Computed values

1. GaN(0001) with θ(F) = 3/4 ML, 1 ML being one per top Ga, recoil ejection of Ga from the surface, kick along the outward normal to the Ga atom, which has 3 Ga-N and 2 Ga-F bonds to the surface and lies 1.78 Å below the highest atom, 1.05 nm² cell at 0 K: r2SCAN meta-GGA average Ga-N bond length to the surface before the kick 1.96 angstrom, average Ga-F bond length to the surface before the kick 2.20 angstrom, Bader partial charge on the recoil gallium atom before it is kicked 1.74 e, pre-recoil average Bader net charge of the fluorine atoms bonded to it -0.76 e, pre-recoil average Bader net charge of the nitrogen atoms bonded to it -1.57 e